Computed values

(10-10)-oriented ZrTi$_5$ surface [P-62m], 17.7 Å film by r2SCAN meta-GGA => vacuum work function 3.22 eV
(10-10)-oriented LaNiIn surface [P-62m], 19.2 Å film by HISS => vacuum work function 2.72 eV